First-principles data

crystal & space group & functional & net moment [μB per atom] \\
\hline
NaLiZnS2 & P3m1 & r²SCAN & 0.0 \\